First-principles data

Calculations on the neutral point defect H_{i} in SnGe4Se2Te3 (Cm) (30-atom simulation cell, with respect to the elemental phases) with GGA-PBEsol yield a defect formation energy of 1.23 eV.

Calculations on the neutral point defect V_{Nb} in lithium tantalum niobium oxide Li2TaNbO6 (R3) (40-atom simulation cell, with respect to the elemental phases) with PET-OMat-S (machine-learned potential) yield a defect formation energy of 16.44 eV.

With PBE+D3(BJ), we obtain for the neutral point defect H_{i} in 2H-tungsten(IV) selenide (selenium-rich, 24 atoms/cell) a defect formation energy of 1.07 eV.

Calculations on the neutral point defect V_{Na} (6-fold site) in phase III disodium sulfate (28-atom simulation cell, with respect to the elemental phases) with GGA-PBEsol yield a defect formation energy of 4.81 eV.

With GGA-PBE, we obtain for the neutral point defect Si_{i} in CdSiN2 (R3m) (28-atom simulation cell, with respect to the elemental phases) (remark: doubtful) a defect formation energy of -0.06 eV.

With rev-vdW-DF2, we obtain for a neutral W-on-Se antisite (site 2 of 3) in NbWSSe3 (P3m1) (24-atom cell, from the pure elements) a defect formation energy of 4.52 eV.

With vdW-DF-cx, we obtain for the neutral point defect Sn_{Ge} (site 1 of 2) in SnGeSiN4 (Pm) (28-atom simulation cell, with respect to the elemental phases) (remark: doubtful: it includes the strain energy of another functional's geometry) a defect formation energy of 1.56 eV.

With SCAN, we obtain for a neutral W interstitial in W2Mo2Se5Te3 (Cm) (24-atom cell, from the pure elements) (remark: doubtful: it includes the strain energy of another functional's geometry) a defect formation energy of 4.96 eV.

Calculations on the neutral point defect V_{Ti} (site 3 of 3) in tantalum titanium silicide TaTi3Si4 (Pmmm) (32-atom simulation cell, with respect to the elemental phases) with GGA-PBEsol yield a defect formation energy of 2.09 eV.

Calculations on the neutral point defect V_{Mg} in ordered Mg0.25Zn0.75O (P3m1) (biaxially strained by -2% in the (0001) plane, supercell of 32 atoms, pure-element chemical potentials) with GGA-PBEsol yield a defect formation energy of 8.14 eV.

Calculations on the neutral point defect In_{Ga} in InGaBAs3 (P3m1) (24-atom simulation cell, with respect to the elemental phases) with r²SCAN yield a defect formation energy of 0.60 eV.

With PET-OMat-S (machine-learned potential), we obtain for the neutral point defect V_{Si} (site 1 of 3) in ordered Zr0.25Ti0.75Si2 (C222) (24-atom simulation cell, with respect to the elemental phases) a defect formation energy of 2.15 eV.

Calculations on the neutral point defect V_{In} (site 1 of 3) in ordered In1.5Al0.5O3 (R3) (40-atom simulation cell, with respect to the elemental phases) with MACE-MPA-0 (machine-learned potential) yield a defect formation energy of 6.65 eV.

Calculations on the neutral point defect V_{S} (site 1 of 4) in ordered W0.25Mo0.75S2 (Pmm2) (24-atom simulation cell, with respect to the elemental phases) with r2SCAN+D3(BJ) yield a defect formation energy of 3.50 eV.

Calculations on the neutral point defect V_{Mn} in manganese metatitanate (R3c) (40-atom simulation cell, with respect to the elemental phases) with RPBE (remark: doubtful: it includes the strain energy of another functional's geometry) yield a defect formation energy of 1.70 eV.

Calculations on the neutral point defect Mg_{Te} (next to 3 Mg and 1 Zn) in MgZn5Se3Te3 (P3m1) (36-atom simulation cell, with respect to the elemental phases) with PET-OMat-S (machine-learned potential) yield a defect formation energy of 3.57 eV.